DFT results

A P atom occupying an O lattice site (P_O) (4-fold site) in CaTiO3 (calcium titanium trioxide) [Imma] (1-in-24 replacement) was studied in PBEsol, where its total spin magnetic moment of the cell equals 1 μB and its maximum atom-resolved spin moment equals 0.377 μB.
Within r2SCAN, a neutral missing Ti atom (v_Ti) in PdTiGe [F-43m] (48-atom simulation cell) is found to have a total spin magnetic moment of the cell of 2 μB and a maximum atom-resolved spin moment of 0.107 μB.
A Mg atom occupying a Nb lattice site (Mg_Nb) in rhombohedral potassium metaniobate (dopant: Mg, 14.3%) was studied in r2SCAN, where its total spin magnetic moment of the cell equals 2.999 μB and its maximum atom-resolved spin moment equals 0.183 μB.
Within PBEsol, Mg substituting for In in Cs2RbInI4 [P2/m] (1 in 4) is found to have a total spin magnetic moment of the cell of 0.962 μB and a maximum atom-resolved spin moment of 0.223 μB.
A neutral Cd-on-P antisite in CsRbCd2P2 [P-3m1] (24-atom cell) was studied in PBEsol, where its total spin magnetic moment of the cell equals 0.963 μB and its maximum atom-resolved spin moment equals 0.072 μB.
An Ag atom occupying a Ca lattice site (Ag_Ca) in ilmenite-type calcium metastannate (1-in-8 replacement) was studied in PBEsol, where its total spin magnetic moment of the cell equals 1 μB and its maximum atom-resolved spin moment equals 0.384 μB.
Within PBEsol, P substituting for O (site 2 of 3) in Sr2MnGe2O7 [P-421m] (1 in 28) is found to have a total spin magnetic moment of the cell of 19 μB and a maximum atom-resolved spin moment of 4.012 μB.
Within rVV10, a Br atom occupying a Te lattice site (Br_Te) (site 2 of 5) in Mo3WSe3Te5 [P1] (1-in-10 replacement) (remark: doubtful: the cell isn't fully relaxed) is found to have a total spin magnetic moment of the cell of 0.236 μB and a maximum atom-resolved spin moment of 0.057 μB.
A Ti atom occupying a Hf lattice site (Ti_Hf) (next to 1 Hf, 12 Mn and 3 Nb) in Mn8NbHf3 [P3m1] (1-in-9 replacement) was studied in PBEsol (remark: doubtful), where its total spin magnetic moment of the cell equals 6.277 μB.
A neutral N interstitial in YWN3 [Pmc21] (30-atom cell) was studied in r²SCAN+D3(BJ), where its total spin magnetic moment of the cell equals 1 μB and its maximum atom-resolved spin moment equals 0.253 μB.
Within r2SCAN, a neutral missing Co atom (v_Co) in CoK5SeO2 [P4/mmm] (36-atom simulation cell) is found to have a total spin magnetic moment of the cell of 7 μB and a maximum atom-resolved spin moment of 1.958 μB.
A neutral Al-on-Sn antisite (site 3 of 4) in ZrMn6AlSn5 [P-6m2] (39-atom cell) was studied in r2SCAN (remark: doubtful), where its total spin magnetic moment of the cell equals 41.19 μB.
A Li atom occupying a Zn lattice site (Li_Zn) in Ta2ZnN4 [I4_1/amd] (1-in-4 replacement) was studied in PBEsol (remark: doubtful), where its total spin magnetic moment of the cell equals 0.000 μB and its maximum atom-resolved spin moment equals 0.000 μB.
Within r2SCAN, N substituting for O (site 8 of 8) in Ta3NbO10 [Cm] (5% N) is found to have a total spin magnetic moment of the cell of 1 μB.
Within PBEsol, a Mg atom occupying a Hf lattice site (Mg_Hf) in orthorhombic perovskite strontium hafnium oxide [Pnma] (1-in-8 replacement) is found to have a total spin magnetic moment of the cell of 2 μB and a maximum atom-resolved spin moment of 0.224 μB.
Within OFR2, neutral Cu at an interstitial site (Cu_i) in La3SO3 [R-3] (28-atom simulation cell) (remark: doubtful) is found to have a total spin magnetic moment of the cell of 0.125 μB and a maximum atom-resolved spin moment of 0.008 μB.
A Ru atom occupying a Ga lattice site (Ru_Ga) in zinc-blende gallium monoarsenide [F-43m] (1-in-16 replacement) was studied in AK13, where its total spin magnetic moment of the cell equals 1 μB and its maximum atom-resolved spin moment equals 0.656 μB.
Within PBEsol0, a H atom occupying an O lattice site (H_O) in cubic barium zirconium oxide (1-in-24 replacement) (remark: doubtful) is found to have a total spin magnetic moment of the cell of 0.250 μB and a maximum atom-resolved spin moment of 0.037 μB.
A neutral missing O atom (v_O) (site 2 of 7) in CrCaP2O7 [P-1] (44-atom simulation cell) was studied in PBEsol (remark: not the ground state), where its total spin magnetic moment of the cell equals 16 μB and its maximum atom-resolved spin moment equals 3.196 μB.
A Zr atom occupying a Mg lattice site (Zr_Mg) (site 1 of 2) in Mg2SiO4 (dimagnesium silicate) [P-3m1] (1-in-8 replacement) was studied in PBEsol (remark: doubtful: the moment doesn't fit the electron count, so bands are partly filled on this k-mesh), where its total spin magnetic moment of the cell equals 1.498 μB and its maximum atom-resolved spin moment equals 0.990 μB.
MnAl (manganese aluminum) [Pm-3m] was studied in r2SCAN, where its total spin magnetic moment of the cell equals 52.08 μB and its maximum atom-resolved spin moment equals 3.379 μB. Experimentally, MnAl (τ, P4/mmm) has an ordered moment of 1.94 μB (for Mn).
A neutral missing Po atom (v_Po) in Cs2PoBr6 [Fm-3m] (36-atom simulation cell) was studied in r²SCAN+rVV10, where its total spin magnetic moment of the cell equals 4 μB and its maximum atom-resolved spin moment equals 0.595 μB.
Within PBEsol, a neutral missing O atom (v_O) (2-fold site) in FeNaGe2O6 [C2/c] (40-atom simulation cell) (remark: not the ground state) is found to have a total spin magnetic moment of the cell of 20 μB and a maximum atom-resolved spin moment of 3.869 μB.
Within r²SCAN+D3(BJ), a P atom occupying a S lattice site (P_S) (site 2 of 2) in Ga3Se2S [P3m1] (1-in-6 replacement) (remark: doubtful) is found to have a total spin magnetic moment of the cell of 0.125 μB and a maximum atom-resolved spin moment of 0.040 μB.